Calculated properties

r2SCAN gives Cl diffusion in bulk Ir (remark: this method missed its lab check) a migration barrier of the pair of substitutional Cl and a vacancy on Ir sites of 3.19 eV.

r2SCAN with HSE06 band edges predicts that a Gd_Ga center in ordered Ga0.875Al0.125As (space group F-43m) (an ordered alloy, on the 24g site with 4 As neighbours at a mean 2.46 Å) has an only stable charge of 0.00 e.

PBEsol ΔSCF on r2SCAN+rVV10 geometries gives a surface As atom (bonded to 2 Ga, and to O of the adsorbate; 1.3 Å above the adsorbate-free surface's top heavy atom) beside intact adsorbed O3 on GaAs(110) (clean surface) (coverage 0.74 per nm²) (remark: its lab check passed, but had no case like this; its calibration, in a metal, may not carry over; at best metastable, as a reacted form is lower; a bond of the surface opens) a core-level As 3d5/2 binding energy (from the vacuum level of the adsorbate-free surface, calibrated to one measured line) of 46.43 eV.

HSE06 predicts that a Br_S center in 3R-molybdenum disulfide (on the 3a site with 3 Mo neighbours at a mean 2.40 Å) (remark: this method missed its lab check) has a highest stable charge of 1 e.

binary-encounter-Bethe (BEB) theory on Hartree-Fock orbitals with an ωB97M-V threshold gives gaseous AsCl2(NiPr2) (name: dichloro(diisopropylamino)arsine) (remark: not checked against measurements) an electron-impact ionization rate coefficient (Maxwellian electrons, kT = 2 eV) of 5.5e-16 m³/s, an electron-impact ionization rate coefficient (Maxwellian electrons, kT = 3 eV) of 4.6e-15 m³/s, an electron-impact ionization rate coefficient (Maxwellian electrons, kT = 5 eV) of 3.2e-14 m³/s and an electron-impact ionization rate coefficient (Maxwellian electrons, kT = 10 eV) of 1.8e-13 m³/s.

r2SCAN ΔSCF on r2SCAN+rVV10 geometries predicts that a C atom (bonded to H, 2 C and Hf; C-C 1.40 to 1.43 Å, C-Hf 2.50 Å; one of 3 alike) of intact adsorbed Hf(MeCp)2Me(OMe) on bare Ru(0001) (coverage 0.63 per nm²) (remark: not checked against measurements; partly dissociated, with a bond stretched by over 18%; at best metastable, as a reacted form is lower) has a core-level C 1s binding-energy shift (relative to C bonded to H, 2 C and Hf in gaseous Hf(MeCp)2Me(OMe), a weighted mean over 8 such atoms, after adding the adsorbate-free surface's work function) of -0.26 eV, an initial-state part of the C 1s shift (relative to C bonded to H, 2 C and Hf in gaseous Hf(MeCp)2Me(OMe), a weighted mean over 8 such atoms, after adding the adsorbate-free surface's work function) of 1.93 eV and a final-state (screening) part of the C 1s shift (relative to C bonded to H, 2 C and Hf in gaseous Hf(MeCp)2Me(OMe), a weighted mean over 8 such atoms, after adding the adsorbate-free surface's work function) of -2.19 eV.

DD-r2SCAN gives C_O–Sn_Hf in baddeleyite-type hafnium oxide (on the O site with 3 Hf neighbours at a mean 2.08 Å, net spin 1 μB at charge +1 and 2 μB at charge 0) (remark: one charge is never the lowest (negative U); the spin is unsure; one vibration describes it poorly; such values missed their lab check) a Huang Rhys factor (charge +1, from the geometry of charge 0) of 28, an effective phonon energy (charge +1, along the +1/0 configuration coordinate) of 84 meV and an effective phonon energy (charge 0, along the +1/0 configuration coordinate) of 37 meV.

LAK on r2SCAN geometries predicts that an O atom (bonded to 3 Ga; 3.88 Å from the defect) at an O vacancy (charge 0; the missing O was bonded to 3 Ga; nearest metals Ga at 1.7 Å, Ga at 2.2 Å, Ga at 2.2 Å, Ga at 3.4 Å and Ga at 3.5 Å) in amorphous InGaO_x (In/Ga = 1/5) (remark: such values missed their lab check; a learned potential made the glass; includes a lasting rearrangement of the glass) has a quadrupole coupling C_Q of ¹⁷O of 5.29 MHz.